DFT results

Task: estimate the DFT-r2SCAN result for α-Cr5Al8.
Answer: G 63 GPa and modulus of elasticity in tension 153 GPa

Q: What does DFT-r2SCAN give for cubic Co2MnIn (Fm-3m, cubic)?
A: The K0 is 127 GPa.

Task: estimate the DFT-r2SCAN result for a (100) slab of orthorhombic Bi4O4S3 (Amm2, orthorhombic).
Answer: ΔE_ads of undissociated H2O at the r²SCAN level -0.65 eV

Task: estimate the DFT-r2SCAN result for Ba5LaIr4O18 (P1).
Answer: ΔHf -1.97 eV atom⁻¹

Task: estimate the DFT-r2SCAN result for orthorhombic TeSeO4 (Ima2, orthorhombic).
Answer: ΔHf -0.90 eV atom⁻¹

Q: What does DD-r2SCANH with spin-orbit coupling give for monoclinic Sc3Ga5O12 (Cm, monoclinic)?
A: The computed E_gap is 6.11 eV.

Q: What does DFT-r2SCAN give for the (210) surface of ScRu2Sb (Fm-3m)?
A: The γ_surf is 2.14 J m⁻².

Task: estimate the r2SCAN+rVV10 result for triclinic Hg8Zn3MnSe12 (P1, triclinic).
Answer: calculated density 7.24 g/cm3, energy relative to competing phases 26 meV/atom and cohesion energy 2.38 eV atom⁻¹

Q: What does DFT-HSE06 give for monoclinic HgWO4 (C2/c, monoclinic)?
A: The magnetization M is 0.00 μB per atom.

Task: estimate the DFT-r2SCAN result for a (0001) slab of rhombohedral Sc4TiN4 (R-3m, rhombohedral).
Answer: E_vac − EF 4.64 eV

Q: What does r2SCAN+U give for triclinic BaMn23F48 (P1, triclinic)?
A: The magnetization M is 0.07 μB per atom.

Q: What does DFT-r2SCAN give for a (100) slab of maslovite (BiPtTe)?
A: The E_vac − EF is 4.41 eV.

Q: What does DFT-r2SCAN give for rhombohedral ZrAl8C7 (R-3m, rhombohedral)?
A: The volume is 11.7 Å3/atom.

Q: What does r2SCAN+rVV10 give for a (001) slab of tetragonal AgIn5Te8 (P-42m, tetragonal) (remark: may be polar)?
A: The γ_surf is 0.36 J m⁻².

Q: What does DFT-r2SCAN give for rhombohedral Zr4O (R-3, rhombohedral)?
A: The ΔHf is -1.22 eV atom⁻¹.

Task: estimate the DFT-r2SCAN result for orthorhombic ScPd6Ga (Cmmm, orthorhombic).
Answer: G 37 GPa and modulus of elasticity in tension 103 GPa

Q: What does r2SCAN with the RPA's correction give for a neutral vacant aluminum site (Va(Al)) in sapphire (Al2O3)?
A: The aluminum vacancy energy E_vac with the random-phase approximation (RPA) correction is 13.91 eV.

Task: estimate the DD-RSH-CAM with spin-orbit coupling result for chalcopyrite ZnGeP2.
Answer: computed E_gap 1.88 eV
Measurements on it find a band gap of 2.2 eV (chalcopyrite, 298 K).

Task: estimate the DFT-r2SCAN result for rhombohedral Y16Hf15MoO56 (R-3m, rhombohedral).
Answer: volume 12.9 Å3/atom

Task: estimate the r2SCAN+rVV10 result for a (130) slab of orthorhombic V3SiN (Cmcm, orthorhombic).
Answer: E_vac − EF 4.32 eV

Q: What does DFT-r2SCAN give for KSbP2S6 (P21)?
A: The magnetization M is 0.00 μB per atom.

Q: What does r2SCAN+U give for monoclinic ScV2O6 (C2/m, monoclinic) (remark: the magnetic order is undecided)?
A: The largest atomic magnetic moment is 0.73 μB, the Js is 0.12 T and the energy advantage of parallel spin alignment over the best alternative arrangement is 0.0 meV per magnetic atom.

Q: What does band alignment (HSE06, as a correction to r2SCAN+U) give for a (001) slab of orthorhombic La2NiO4 (Cmce, orthorhombic) (remark: about 2.0 eV less on a face of like energy)?
A: The valence-band discontinuity ΔEv seen by holes from GaAs (HSE06 hybrid functional) is 0.29 eV and the HSE06 limiting barrier height from GaAs at the most stable surface is 0.29 eV.

Task: estimate the DFT-r2SCAN result for a neutral vacant zinc site (Va(Zn)) in orthorhombic ZnHfN2 (Pna2_1, orthorhombic) (Zn-rich chemical potentials).
Answer: ΔEf 5.27 eV

Task: estimate the r2SCAN+U ΔSCF, scaled to measurement result for NaLuS2 (R-3m).
Answer: estimated energy of the first Ce³⁺ 4f–5d absorption band 2.40 eV

Q: What does r2SCAN+rVV10 give for NiAsSe3 (C2/m)?
A: The volume is 22.3 Å3/atom.

Q: What does DFT-r2SCAN give for orthorhombic ordered LaIr3Ga1.875Al0.125 (Cmm2, orthorhombic)?
A: The magnetization M is 0.00 μB per atom.

Q: What does the study of a defect (r2SCAN, against HSE06's band edges) give for an iron interstitial defect (Fe(i)) in monoclinic ScSe2 (C2/m, monoclinic)?
A: The defect formation energy E_f (EF at midgap, most favorable chemical potentials) is 1.15 eV and the interstitial formation energy at mid-gap (elemental reference) is 0.19 eV.

Task: estimate the r2SCANh result for monoclinic Cu24AsP7Se16S16 (Cm, monoclinic).
Answer: computed E_gap 1.22 eV

Task: estimate the DFT-r2SCAN result for Mg3MoO6 (R3).
Answer: depth of the electron polaron state below the conduction band minimum 1.55 eV, electron self-trapping energy 0.61 eV and self-trapping energy EST of an electron polaron on a metal or metalloid atom 0.61 eV

Q: What does r2SCAN+rVV10 give for Pd2CuAl4 (P4/mmm)?
A: The calculated density is 6.08 g/cm3, the energy relative to competing phases is 39 meV/atom, the cohesion energy is 4.59 eV atom⁻¹ and the electronic density of states at the Fermi level N(EF) is 0.28 per eV per atom.

Task: estimate the r2SCANh result for monoclinic Zn3Te2Se (Cc, monoclinic).
Answer: ΔHf -0.70 eV atom⁻¹